Computed values

Compound  Symmetry  System  Functional  Remark  Result
orthorhombic Hg4Se3Te  Pmn21, #31  neutral Hg vacancy (site 1 of 3), 32-atom host supercell  HSE06  doubtful  net spin magnetic moment per cell 2 μB
orthorhombic Ta2O5  Cmmm, #65  Y incorporated on the Ta sublattice, substituted fraction x = 1/8  AM05  doubtful: the moment doesn't fit the electron count, so bands are partly filled on this k-mesh  net spin magnetic moment per cell 0.867 μB; maximum site-projected spin moment 0.197 μB